Crystal & Space group & System & Functional & Remark & Result \\
\hline
gaseous SnMe3(CH2Ph) & - & name: (benzyl)trimethyltin & PBE0-D3(BJ)//ωB97X-D3(BJ) & not checked against measurements & vertical ionization potential 7.84 eV; adiabatic ionization energy (AIE) 7.32 eV \\
a-InGaZnO (In:Ga:Zn = 5:1:3) & - & O atom (bonded to 1 In, 1 Ga and 2 Zn; 2.66 Å from the defect) at an O vacancy holding one H (charge +1; as H on metal; the missing O was bonded to 2 In, 1 Ga and 1 Zn; nearest metals Ga at 2.0 Å, In at 2.3 Å, In at 2.5 Å, Zn at 2.5 Å and In at 3.4 Å) & LAK on r2SCAN geometries & such values missed their lab check; a learned potential made the glass & ¹⁷O quadrupole coupling C_Q (eQV_zz/h) -2.44 MHz \\
surface reaction RuO(C$_6$H$_6$)_ads → RuO_ads + C$_6$H$_6$_ads over Ru(10-11) & - & - & harmonic transition-state theory on rev-vdW-DF2 & this method missed its lab check on barriers; close to its periodic image, so may depend on the cell's size & log10(k$_f$/s⁻¹) at 200 °C 11.3; log10(k$_f$/s⁻¹) at 300 °C 11.5; log10(k$_f$/s⁻¹) at 400 °C 11.6; common logarithm of the rate constant of the back reaction in s⁻¹ per site, at 300 °C and unit coverages 8.4 \\
BuSH adsorbed on bare W(110) & - & coverage 0.88 per nm², intact & vdW-DF2 & at best metastable, as a reacted form is lower in r2SCAN+rVV10 & shortest S(adsorbate)-W(surface) bond length 2.53 Å \\
Si(100)-(2×1):Cl with Cl–Si–Si–Cl dimers & - & O atom (in C3H6O2; bonded to C, and to Si of the surface) of reacted EtCOOH (inserted into a surface Si-Si bond), adsorbate coverage of 0.85 per nm² & r2SCAN on r2SCAN+rVV10 geometries & other products may be lower & atoms-in-molecules (AIM) charge on O in the ground state -1.39 e; Bader atomic charge q(O) in the core-hole final state, hole charge counted -0.82 e; extra electrons in the adsorbate's Bader volumes with the core hole relative to the ground state (overestimate of charge transfer) 0.32 \\
amorphous indium zinc oxide with an atomic In:Zn ratio of 1:5 & - & Zn atom (bonded to 4 O; 3.53 Å from the defect) at an O vacancy (charge 0; the missing O was bonded to 1 In and 3 Zn; nearest metals Zn at 1.6 Å, Zn at 1.7 Å, In at 2.2 Å, Zn at 2.6 Å and Zn at 3.1 Å) & HSE06 on r2SCAN geometries & such values missed their lab check; a learned potential made the glass & C_Q (e²qQ/h) of ⁶⁷Zn 15.0 MHz \\
trimethylsilylated amorphous SiO$_2$ (2.1 OSiMe3 nm⁻², 2.1 OH nm⁻²) & - & band of the antisymmetric Si-O stretch of O bonded to two Si (the 3rd highest in wavenumber of 3 such; one mode per cell), computational cell 1.5 nm² in area & rev-vdW-DF2 & not checked against measurements; one small patch, and a learned potential made the glass & infrared band strength per cell for out-of-plane polarisation 42 km/mol \\
RuCp2 adsorbed on amorphous HfO2 with 6.7 F per nm² & - & undissociated, 0.84 molecules/nm² & RPA+rSE@PBEsol//r2SCAN+rVV10 & not checked against measurements; one small patch, and a learned potential made the glass; the surface is metastable, as it has a lower form & adsorption energy, defined as E(adsorbate/surface) − E(surface) − E(free adsorbate) -1.07 eV \\
F_Co defect 4.1 Å beneath the Al/Co-terminated (110) surface of CoAl & - & F shifts off the site during geometry optimization & RPBE on rescaled rev-vdW-DF2 geometries & the same calculation in rev-vdW-DF2 missed its lab check on pure metals & ΔE$_{sub}$ for μ(F) = E(HF gas) − ½ E(H$_2$ gas) and μ(Co) = E(FM solid Co) 2.78 eV \\
t-phase HfO$_2$ (P42/nmc) with 12.5% Gd (cation-site basis) and 3.12% compensating O vacancies (O-site basis) & - & epitaxial constraint: polar phase (001), biaxial strain +2%, orientation of lowest energy for this phase, 1 SQS, Hf$_{28}$Gd$_4$O$_{62}$ & r2SCAN+rVV10 & not checked against measurements; the tetragonal cell is distorted, and is tetragonal only on average & smallest pseudocubic lattice constant 5.079 Å; intermediate pseudocubic lattice parameter 5.166 Å; longest pseudocubic lattice parameter 5.361 Å \\
InGaZnO$_4$ in the R3m structure with 25% B occupancy of the In positions (dopant density 3.1×10²¹ cm⁻³) & - & Ga/Zn layer-ordered crystal, periodic neutral dopants on C$_s$ sites, pristine r2SCAN cell, no SOC & TASK on r2SCAN geometries & not checked against measurements & theoretical host bandgap before doping 2.669 eV \\
RhSi (rhodium monosilicide) & Pnma, No. 62 & (011) surface, outer planes as cut: Si2/Rh2/Rh2/Si2 at depths of 0.0/0.7/1.0/1.7 Å, axes: 5.6 × 3.1 × 6.4 Å & optB88-vdW//rev-vdW-DF2 & not checked against measurements & specific surface energy 1.59 J m-2 \\
the gas-phase dissociation ZrHCl3 → ZrCl3 + H & - & - & B2GP-PLYP-D3(BJ)//ωB97X-D3(BJ) & not checked against measurements & BDE at 0 K 2.86 eV \\
β-Ga2O3 & C2/m & P on O's site, in its lowest form at each charge & HSE06 & not checked against measurements & relaxation volume (charge state -1, electron reservoir at the VBM) 15.0 Å3; relaxation volume for q = -1, E$_F$ at the CBM 7.6 Å3; strain derivative of the defect formation energy, dE_f/dε, for biaxial tension in the (001) plane, q = -1, E$_F$ at the VBM -119 meV/%; strain coefficient of the formation energy for uniaxial stress along [100], tension positive, charge state q = -1, E$_F$ = VBM 4 meV/% \\
rs-Al$_{0.75}$Sc$_{0.25}$N with 8.33 cation% Y & - & σ = 0, single SQS configuration, Al$_{32}$Sc$_{12}$Y$_4$N$_{48}$ & LDA & not checked against measurements & lattice parameter a 4.222 Å \\
hydroxylated α-Al2O3(0001), with 15.3 bridging OH per nm² & - & band of the Al-O stretch of OH bonded to two Al and Hf (mixed with the motion of the slab's own bonds; skeletal bend at Al bonded to six O; one mode per cell) at the reacting site before the step O-HfCl3* + H2O → O-HfCl2(OH)* + HCl (earlier: HfCl4 binds at O-H and loses Cl as HCl), 1.4 nm² cell & PBEsol & not checked against measurements; less sure, as it couples to atoms that were held & infrared band strength per cell for out-of-plane polarisation 11 km/mol \\